{"compound": "NH2NH adsorbate on Ru(0001) predosed with 2.9 tmm per square nanometre", "system": "1.02 nm² cell, tmm: trimethylenemethane", "method": "rev-vdW-DF2", "remark": "this method missed its lab check on clean surfaces", "formation energy (against NH3(g) and H2(g)) [eV]": 1.04, "change in adsorption energy from the clean surface (positive if weaker) [eV]": 1.00}
{"compound": "alpha-quartz SiO2", "space_group": "No. 154", "system": "B atom occupying a Si lattice site next to a P atom occupying a Si lattice site (BSi–PSi), M_tot = 1 μ_B at q = +1, M_tot = 0 μ_B at q = 0, metastable state at q = 0", "method": "DFT-r2SCAN", "remark": "from an extrapolated curve; such barriers missed their lab check, and real ones can be far lower", "classical capture barrier from the configuration-coordinate curves (hole capture at charge 0) [eV]": 0.10, "Marcus capture barrier (hole capture at charge 0) [eV]": 0.11}
{"compound": "monoclinic HfO2", "system": "C atom occupying an O lattice site next to the Li interstitial (C(O)–Li(i)), q = -1, 4-fold coordinated O site, host O–Hf bond lengths 2.14–2.25 Å", "method": "DFT-r2SCAN", "remark": "such values missed their lab check, which had only other elements; the frozen core may make Hf's shifts 10 to 20% too large", "initial-state Hf 4f binding-energy shift from the perfect crystal (one atom 2.0 Å from the defect's centre) [eV]": -0.88, "initial-state Hf 4f binding-energy shift from the perfect crystal (one atom 2.3 Å from the defect's centre) [eV]": -0.71, "initial-state Hf 4f binding-energy shift from the perfect crystal (one atom 2.6 Å from the defect's centre) [eV]": -0.82, "initial-state Hf 4f binding-energy shift from the perfect crystal (one atom 3.2 Å from the defect's centre) [eV]": -0.81, "initial-state Hf 4f binding-energy shift from the perfect crystal (one atom 3.5 Å from the defect's centre) [eV]": -0.06}
{"compound": "P42/nmc-phase Hf0.75Zr0.25O2 whose cation sites are 12.5% Y and whose O sites are 3.12% vacant, the vacancies compensating the dopant", "system": "fully relaxed, single Hf21Zr7Y4O62 SQS", "method": "DFT (LDA)", "remark": "the same calculation in r2SCAN+rVV10 missed its lab check", "mean static permittivity (at fixed strain)": 32.5, "lowest principal static permittivity (at fixed strain)": 25.9, "middle principal static permittivity (at fixed strain)": 34.3, "highest principal static permittivity (at fixed strain)": 37.4}
{"compound": "Re", "space_group": "P63/mmc", "system": "free-standing 0.63 nm thick (10-11) film, 6 atomic layers, both faces Re-terminated and cut 0.35 Å above the next layer, 300 K, current along [11-2-3]", "method": "PBEsol + non-self-consistent spin-orbit coupling on rescaled r2SCAN geometries", "remark": "not checked against measurements", "ballistic conductance per width [G₀/nm]": 6.19, "ballistic conductance per cross-sectional area [×10¹⁵ S/m²]": 0.762, "ratio to the bulk's ballistic conductance per area": 0.772, "ratio to the bulk's conductivity (at the same constant relaxation time)": 0.324}
{"compound": "otherwise clean AlAs(001)-c(4×4)β", "system": "reaction Cl* → Cl(g) (desorption of a radical) at a surface As atom, a neighbouring As bears nothing, the dimer is the middle one of its block, 1.28 nm² cell", "method": "rev-vdW-DF2//r2SCAN+rVV10", "remark": "not checked against measurements; includes a rearrangement of the surface; the surface rearranged as it relaxed", "desorption energy [eV]": 1.96}
{"compound": "Ge-centred dangling bond with O₂Ge back-bonds near the interface of GeO2 on Ge(001), model #2", "system": "1.1 Å into the amorphous GeO2 from interface 1, total charge 0, reaction: Ge-H → H in one of that atom's back bonds", "method": "HISS", "remark": "one path at one site in one model; the bonds that change differ from those named; not checked against measurements", "forward barrier [eV]": 2.14, "reverse barrier [eV]": 1.26, "reaction energy (final less initial state) [eV]": 0.88}
{"compound": "bare Al(100) surface", "system": "recoil ejection of Al from the surface, outward normal recoil of Al (12 Al-Al surface bonds, depth 2.03 Å below the top atom), cell area 1.27 nm², 0 K", "method": "RPBE on r2SCAN geometries", "remark": "the same calculation in r2SCAN missed its lab check on differences between elements' cohesive energies; not converged with the k-mesh", "frozen-atom removal energy (to take neutral Al far away with every atom frozen) [eV]": 4.17}
{"compound": "TaN(001)/amorphous HfO2/TaN(001) with an excess of 4.8 O atoms nm⁻²", "system": "N atom (bonded to 5 Ta at 2.18 to 2.29 Å; 3.2 Å from the defect's centre; in the electrode's outer plane) at N on O's site (2.1 Å into the amorphous HfO2 from the electrode's outer plane) in a stack", "method": "PBEsol ΔSCF on r2SCAN geometries", "remark": "atoms' shifts narrowly missed their lab check; one small model of the interface; the stack has a lower, rebuilt form; includes a wider rearrangement of the stack", "core-level N 1s binding energy (from the Fermi level, calibrated to one measured line) [eV]": 398.05, "core-level N 1s binding-energy shift (relative to the mean line inside the electrode without the defect) [eV]": -0.25, "initial-state part of the N 1s shift (relative to the mean line inside the electrode without the defect) [eV]": -0.27, "final-state (screening) part of the N 1s shift (relative to the mean line inside the electrode without the defect) [eV]": 0.02}
{"compound": "reaction of Ta(CH3O)3F2 with CH3OH to form Ta(CH3O)4F and HF in the gas phase", "method": "ωB97M-V//ωB97X-D3(BJ)", "Eckart tunneling factor at the highest transition state (100 °C)": 1, "Eckart tunneling factor at the highest transition state (200 °C)": 1, "Eckart tunneling factor at the highest transition state (300 °C)": 1, "Eckart tunneling factor at the highest transition state (400 °C)": 1}
{"compound": "a-InGaZnO (In:Ga:Zn = 5:1:3)", "system": "O atom (bonded to 3 In and 1 Zn; 2.68 Å from the defect) at an O vacancy holding one H (charge -1; as H on metal; the missing O was bonded to 2 In, 1 Ga and 1 Zn; nearest metals Ga at 1.8 Å, In at 2.1 Å, In at 2.2 Å, Zn at 2.2 Å and In at 3.5 Å)", "method": "LAK on r2SCAN geometries", "remark": "such values missed their lab check; a learned potential made the glass; it may ionize in a larger cell; metals trap two of the electrons, and in HSE06 such forms are almost never as stable as charge +1", "quadrupole coupling C_Q of ¹⁷O [MHz]": -3.74}
{"compound": "AlN(000-1) covered with H", "system": "reaction SiH2Cl2(g) + H* → SiH2Cl* + HCl(g) (exchange with a surface group; the molecule's Cl atom bonds to the surface group's H atom, and the rest of the molecule stays on the surface) at a surface N atom, H on 75% of the outermost-layer atoms, 1.00 nm² cell", "method": "r2SCAN+rVV10", "remark": "its k-points omit Γ, so the gap may be too wide", "lowest unoccupied level of the slab (after the step, with any gaseous product gone, relative to vacuum) [eV]": -0.91}